Simulation summary

compound & symmetry & system & method & mean nearest-neighbor separation [angstrom] & film thickness (nucleus to nucleus) [angstrom] & shortest interatomic distance [angstrom] \\
\hline
AlInO3 & P63/mmc & (10-10) surface, 5.6 Å film & PBEsol & 1.894 & 4.648 & 1.744 \\